First-principles data

Within PBEsol, Ta3 cluster on Rh(111) (most stable isomer lying flat on the surface) is found to have a r_min(Ta-Ta) within the cluster of 3.05 angstrom, a minimum distance to surface Rh atoms of 2.33 angstrom, a Bader charge transfer from the cluster to the support (positive when the cluster loses electrons) of 2.43 e, a net spin magnetization of the cluster by Hirshfeld partitioning of 0.0 Bohr magnetons and an adhesion energy from a single-point free-cluster reference at the supported geometry (positive if bound) of 17.88 eV.